Computed values

r2SCAN+rVV10 run on a shorted capacitor of monoclinic (P21/c) HfO2 (001) between Mo(110) electrodes, 8 cation planes thick, clamped to the polar phase's lattice, twofold axis a along the polar phase's long axis, bcc Mo strained to fit the film, abrupt single-domain model (remark: not checked against measurements) finished: energy difference ΔE with respect to the equivalent polar-film capacitor = -14 meV per formula unit, part of the energy relative to the polar capacitor that comes from the two interfaces and the field = 0.25 J/m²